DFT results

Cs2NaNpBr6 in Fm-3m | r²SCAN+rVV10 shifted to the HSE06 gap | long-wavelength refractive index 1.71 | clamped-ion dielectric permittivity ε(∞) 2.92 | refractive index at 589 nm 1.74 | Abbe no. 37 | photon energy at which the direct absorption coefficient reaches 1 μm⁻¹ 4.66 eV | calculated absorption onset relative to the band gap 0.92 eV